Crystal; Symmetry; Method; Lattice contribution to the thermal conductivity along a at 300 K (Boltzmann transport, r2SCAN functional) [W/(m K)]; Lattice thermal cond. κ_latt ∥ b (T = 300 K, r2SCAN, Boltzmann eq.) [W/(m K)]; c-axis lattice thermal conductivity at 300 K from the Boltzmann transport equation with r2SCAN [W/(m K)]; Phonon mean-free-path at a normalised accumulated thermal conductivity of 0.5 at 300 K (Peierls–Boltzmann equation, r²SCAN) [nm]; Lattice contribution to the thermal conductivity at 300 K (directional average, single isotope per element, r2SCAN + BTE) [W/(m K)]; r2SCAN BTE 4ph share of heat-carrying phonon scattering at T = 300 K [%]
Mg4V2O9; #165; r2SCAN meta-GGA; 4.57; 4.57; 5.12; 21.7; 4.81; 14.9